First-principles data

zinc-blende InAs (space group F-43m), F on As's site, neutral, F relaxed off the site, like an interstitial beside a vacancy by HSE06 (partly with r2SCAN force constants) + T-matrix (remark: not checked against measurements; rough, as a distortion around the defect is nearly unstable) → ν_res, lowest resonant scattering frequency of phonons, sharp or broad, from phase shifts 1.2 THz
Si–N bond cleavage in water of the SiON model cluster Si(OSiH3)2(NH2)–NHSiH3 by F⁻ accompanied by NH4⁺, associative alternative to the most favorable pathway found, 1 M etchant as a preformed complex, 3 added explicit waters by ωB97M-V/SMD//B3LYP-D4 (remark: this method missed its lab check; ωB97M-V's Si-N barriers are far below those from measured etch rates) → Δ‡G at 25 °C (greatest increase from the reactants or any preceding local minimum) 48.3 kJ mol⁻¹
pristine (110) surface of rutile GeO2, ordered monolayer of the phosphonic acid C12H27O3P (R-PO(OH)2 → RPO3H* + H*, R = dodecyl, H* on a surface anion) by optB88-vdW on rev-vdW-DF2 geometries (remark: not checked against measurements; sensitive to the slab's thickness; a small difference, which magnifies errors; at one density or more, not every molecule is bonded to the surface; at one density or more, a proton has passed between the heads, so the equation gives their average form) → differential reaction energy per molecule from 3.74 to 4.20 molecules/nm² (negative = favorable) -2.0 eV
near-interface N_O in an a-SiO2/a-InGaZnO4 stack, 6.5 Å into the a-InGaZnO4 from interface 1 by r²SCAN (remark: one site in one model; the glass itself may hold the carrier; includes a wider rearrangement of the stack; an unsure charge correction; the same calculation in HSE06 missed its lab check) → (+5/+4) charge transition level above the VBM of amorphous InGaZnO4 1.17 eV, (+4/-1) charge transition level above the VBM of amorphous InGaZnO4 1.23 eV
3C-SiC (space group #216), interstitial Mn atom, charge state +2, 5 unpaired electrons, free-carrier scattering neglected by HSE06 (partly with r2SCAN force constants) + T-matrix and Boltzmann transport (remark: the same calculation in r2SCAN missed its lab check on dopants that give free carriers; the defect's scattering is probably a little low; leaves out scattering by the defect's spin or reorientation; may not be converged in the phonon mesh; rough, as it's largely extrapolated to long waves) → κph (T = 300 K, n_def = 1 × 10²¹ cm⁻³) 91.3 W/m-K
crystalline SnO2 (space group P42/mnm), etch reaction SnO2(s) + 4 Htfac(g) → Sn(tfac)4(g) + 2 H2O(g) (tfac = trifluoroacetylacetonate) by rev-vdW-DF2//r2SCAN+rVV10 (remark: only r2SCAN+rVV10 has a lab check's verdict) → overall ΔE per removed atom 0.84 eV
diffusion of nickel along the Σ3 (112)[1-10] symmetrical tilt grain boundary in face-centered cubic aluminum by RPBE (remark: the same calculation in r2SCAN missed its lab check) → Q along [1-10] (formation + migration) 0.71 eV
Ir36Ta54N10 in the amorphous state, rapidly cooled from the melt, vibrations excluded by LDA + Kubo-Greenwood on PBEsol geometries (remark: the same calculation in r2SCAN missed its lab check on glasses; not fully relaxed; a learned potential made the glass) → ρ_res 174 uOhm cm